formula  case  theory  remark  result
reaction Ru(EtCp)2* → Ru(EtCp)* + (EtCp)* on Ru(0001) precovered with 7.5 NH per nm²  simulation cell of 1.59 nm² in the surface plane  optB88-vdW//rev-vdW-DF2  the same calculation in rev-vdW-DF2 missed its lab check on clean surfaces' barriers; a lower path, on which other bonds change too, may exist; the path may rise further; only an estimate, as no saddle converged  activation energy from the adsorbed reactant 2.43 eV; apparent activation energy relative to the gas-phase reactant 1.10 eV
reaction MoO(acac)2(OH)* → MoO2(acac)2* + H* on Mo(321)  acac: acetylacetonate  RPBE//rev-vdW-DF2  -  activation energy from the adsorbed reactant 0.42 eV
the reaction CHC* → CH* + C* on Rh(211)  -  rev-vdW-DF2  this method missed its lab check  activation energy from the adsorbed reactant 1.45 eV
surface reaction CH₃CH₂CH₂C_ads → CH₂CH₂CH₂C_ads + H_ads on single-crystal Ir(211)  -  rev-vdW-DF2  this method missed its lab check  activation energy from the adsorbed reactant 0.29 eV